We ran HSE06@PBE on a (10-10) slab of magnesium lithium phosphide MgLiP (P-62m, #189) (d_slab = 17.0 Å) and found that its ionization energy is 4.29 eV.